Calculated properties

crystal & symmetry & method & result \\
\hline
TmPdGa & Pnma & r2SCAN meta-GGA & bulk elastic modulus 110 GPa \\
TiCaRbF$_6$ & Imma & r2SCAN+U shifted to the HSE06 gap & static refractive index n(0) 1.47; ε$_{inf}$ 2.15; optical constant n at 589 nm 1.48; birefringence Δn at long wavelengths 0.031; birefringence value (Δn) at λ = 589 nm 0.032; Abbe coefficient 72 \\
Ni$_2$SrSi$_2$ & Fddd & r2SCAN meta-GGA & CIELAB lightness 69; CIELAB a* 9; CIELAB b* (+ yellow, − blue) -1; chroma C* 9 \\
YbPtIn2 & Cmcm & r2SCAN meta-GGA & mean Bader charge on ytterbium atoms 1.41 e; mean Bader charge on platinum atoms -1.60 e; mean Bader charge on indium atoms 0.10 e \\
Ga$_3$ZnIr$_4$Sr$_2$ & P$\bar{4}$m2 & r2SCAN meta-GGA & maximum ρλ over the transport axes 44.7 ×10⁻¹⁶ Ω m² \\
Zr$_6$NiBr$_{15}$ & Im$\bar{3}$m & r2SCAN+rVV10 & plasma frequency ω$_p$ 0.94 eV; rms band velocity at the Fermi level 1.48 ×10⁵ m/s; ρ$_{0λ}$ product 86.0 ×10⁻¹⁶ Ω m²; spin polarization of the current 99 % \\
Cd$_2$SrAs$_2$ & P$\bar{3}$m1 & r2SCAN+rVV10 & m*$_{DOS}$ (electrons) 0.087 m_e; effective conduction band density of states (300 K) 6.4e+17 cm^-3; splitting between the lowest and second-lowest conduction bands 0.20 eV; hole effective mass m$_h$* 0.36 m_e; hole DOS effective mass 0.69 m_e; effective density of states in the valence band at 300 K 1.4e+19 cm^-3 \\
UCa$_2$K$_2$S$_6$ & C2/m & r2SCAN+rVV10 & atomic volume 27.6 Å^3/atom \\
PtGeS & P213 & r2SCAN meta-GGA & bulk modulus divided by modulus of rigidity 1.69; longitudinal sound velocity 5.21 km/s; shear wave velocity 3.00 km/s; v$_m$ 3.33 km/s; Debye temperature 385 K; lower limit of lattice thermal conductivity 0.94 W m⁻¹ K⁻¹ \\
ScAgBaSe$_2$S & Cmcm & r2SCAN meta-GGA & V$_{zz}$(S) -1.33 ×10²¹ V/m²; S-site field-gradient asymmetry parameter 0.62; unsigned quadrupole coupling constant (QCC) of S 2.23 MHz; highest zero-field quadrupole resonance frequency of the S nuclei 1.19 MHz \\
C19H16N4O & Cc & HSE06 hybrid DFT & computed minimum direct energy gap 3.66 eV; computed SOC-corrected band gap 3.66 eV \\
Ag5Au2In & Pbam & r2SCAN meta-GGA & ε$_1$ at 633 nm -16; imaginary relative permittivity (2nk) at 633 nm 8.3 \\
Bi2FePd3O8 & P-1 & r2SCAN+U & single-crystal elastic constant C45 8.7 GPa; single-crystal elastic constant C46 4.4 GPa; single-crystal elastic constant C56 6.5 GPa \\
SnPdSrGe$_2$ & I4mm & r2SCAN meta-GGA & optical absorption per unit volume of a small spherical particle in water between 400 and 700 nm 16 μm²/μm³; optical absorption per unit volume of a small spherical particle in water between 700 and 1350 nm 5.9 μm²/μm³ \\
Ni$_2$Ba$_2$Sb$_2$N & C2/m & r2SCAN meta-GGA & unsigned quadrupole coupling constant (QCC) of Ni 6.75 MHz; highest zero-field quadrupole resonance frequency of the Ni nuclei 3.43 MHz; V$_{zz}$(Sb) -11.3 ×10²¹ V/m²; Sb-site field-gradient asymmetry parameter 0.79; unsigned quadrupole coupling constant (QCC) of Sb 149 MHz; highest zero-field quadrupole resonance frequency of the Sb nuclei 40.8 MHz \\
ZnNi$_6$Ti$_5$ & Immm & r2SCAN meta-GGA & CIELAB lightness 73; CIELAB a* -2; CIELAB b* (+ yellow, − blue) -6; chroma C* 6 \\